First-principles data

diamond cubic Si, Zn–C complex (Zn(Si)–C(i)), charge -1, spin 1/2, about C2v symmetry, nucleus: Si with 4 Si at 2.37 to 2.46 Å, 3.84 Å from the atom with the most spin, mean of 2 alike by HSE06 (remark: a lower, rearranged state exists; the isotropic part lacks core polarization) → isotropic ²⁹Si hyperfine coupling a 6.48 MHz, axial ²⁹Si hyperfine coupling b (A∥ = a + 2b) 0.05 MHz
4H-SiC (P63mc), Al–vacancy complex (AlSi–VC), 4H polytype, charge 0, spin 1/2, on the hexagonal site of C and the quasi-cubic site of Si, about Cs symmetry, nucleus: Si with 3 C at 1.87 to 1.88 Å, with the most spin by r²SCAN on HSE06 geometries (remark: the isotropic part lacks core polarization) → isotropic ²⁹Si hyperfine coupling a -383 MHz, axial ²⁹Si hyperfine coupling b (A∥ = a + 2b) -49.2 MHz
β-Si3N4, H–O complex (H(i)–O(i)), charge 0, spin 1/2, about C1 symmetry, nucleus: Si with 4 N at 1.73 to 1.74 Å, 2.96 Å from the atom with the most spin by DD-PBE0 on HSE06 geometries (remark: this charge is never the stable one; the isotropic part lacks core polarization) → isotropic ²⁹Si hyperfine coupling a -2.07 MHz, axial ²⁹Si hyperfine coupling b (A∥ = a + 2b) -0.47 MHz